ordered In0.75Al0.25P (R-3m) / r²SCAN (remark: doubtful) / electronic density of states near the Fermi level (within about 0.2 eV) 0.441 states/eV per atom
LiAg4 (Immm) / optPBE-vdW / electronic density of states near the Fermi level (within about 0.2 eV) 0.270 states/eV per atom
TiNbZn4 (F-43m) / HSE12 / electronic density of states near the Fermi level (within about 0.2 eV) 0.487 states/eV per atom
Nd2Ir3RhGe4 (P-4m2), at 5 GPa / vdW-DF-cx / electronic density of states near the Fermi level (within about 0.2 eV) 0.531 states/eV per atom
NbGe2O6 (P-31m) / TASK (remark: doubtful: a missing or small moment may come from starting with too little spin, or none) / electronic density of states near the Fermi level (within about 0.2 eV) 0.410 states/eV per atom
La4Au3Li (Pmm2), on the lattice of La4Au3Zn / r²SCAN / electronic density of states near the Fermi level (within about 0.2 eV) 0.847 states/eV per atom
RbSiO (I4/mmm) / LDA / electronic density of states near the Fermi level (within about 0.2 eV) 0.175 states/eV per atom
Na3WO4 (I-42m) / TASK / electronic density of states near the Fermi level (within about 0.2 eV) 0.584 states/eV per atom
Ca2Co3NiSi4 (C222), on the lattice of Yb2Co3NiSi4 / HSE06 / electronic density of states near the Fermi level (within about 0.2 eV) 0.269 states/eV per atom
Fe5Si (P-3m1), -1% biaxial strain in the (0001) plane / WC / electronic density of states near the Fermi level (within about 0.2 eV) 0.781 states/eV per atom / spin polarisation near the Fermi level -12.15 % / largest on-site spin moment 2.349 Bohr magnetons / E_strained − E_unstrained 3.432 meV/atom / avg. in-plane stress (+ = tension) -4.758 GPa
Al5N3PAs (R3m) / HSE06 / electronic density of states near the Fermi level (within about 0.2 eV) 0.067 states/eV per atom
HfRu4Zn2Ge (P4/mmm) / WC / electronic density of states near the Fermi level (within about 0.2 eV) 0.974 states/eV per atom